Computed values

- Mg2Pd3Sb (#164), (0001) biaxial strain, ε = -1.2%: r²SCAN+SOC calculated E_g 0.0 eV
- RuCuAl2 (Fm-3m): HSE06 hybrid DFT DOS near E_F (about ±0.2 eV) 0.326 states/eV per atom, mean Fermi speed 8.512 10⁵ m/s, Voigt–Reuss–Hill shear modulus 56.28 GPa, VRH Young's modulus 152.3 GPa, elastic constant C11 197.9 GPa, elastic constant C12 160.2 GPa
- Au2NiSn (#123): HSE06 hybrid DFT DOS near E_F (about ±0.2 eV) 0.361 states/eV per atom, mean Fermi speed 9.066 10⁵ m/s
- SrNiF6 (#166), (11-20) biaxial strain, ε = -4.5%: DFT (PBEsol) (remark: without LO-TO splitting) highest Γ-point phonon frequency 651 cm⁻¹
- KNbSe3 (R-3): r²SCAN+D3(BJ) (remark: doubtful) relative permittivity ε_r (electronic contribution, averaged over directions) 8.763, orientationally averaged refractive index in the long-wavelength limit 2.960
- Ti2GaSb3 (#115): PBEsol+SOC DOS near E_F (about ±0.2 eV) 0.495 states/eV per atom
- LiTaF6 (#225): HSE06 hybrid DFT calculated E_g 8.5 eV
- Ba2Ag2S2Se (#12), (001) biaxial strain, ε = +1.5%: SevenNet-l3i5 (machine-learned potential) (remark: without LO-TO splitting) highest Γ-point phonon frequency 196 cm⁻¹
- InZrCu4 (#216): HISS mean atomic volume 15 Å³ per atom
- WRu2Cu (#123): DFT (PBEsol) elastic constant C13 233.5 GPa, elastic constant C33 295.6 GPa, elastic constant C44 158.4 GPa, Drude ħω_p (rms average over x, y and z) 6.521 eV, intraband plasma frequency ω_p (E ∥ ab) 7.093 eV, Drude plasma frequency for light polarized along c 5.193 eV
- Hf2V2C3N (#47), same cell size and shape as Hf2Ta2C3N: DFT (PBEsol) mean nearest-neighbor separation 2.201 angstrom, ⟨d_NN⟩ (V site, 6-fold coordination) 2.256 angstrom
- Sr2ZrTiO6 (#12): r2SCAN meta-GGA minimum first-shell distance around Sr 2.539 angstrom, distance from Sr to its farthest first-shell neighbor 2.654 angstrom
- AgCuZn2 (#25): BEEF-vdW DOS near E_F (about ±0.2 eV) 0.299 states/eV per atom, mean Fermi speed 11.28 10⁵ m/s
- Ag2MgGeTe4 (#121), same cell size and shape as K2MgGeTe4: HSE06 hybrid DFT calculated E_g 0.4 eV
- YWN3 (#11): HSE06 hybrid DFT calculated smallest direct gap 2.337 eV
- zinc-blende SiGe (F-43m), -1% biaxial strain in the (110) plane: DFT (PBEsol) strain energy 2.500 meV per atom, average in-plane stress (tensile positive) -1.908 GPa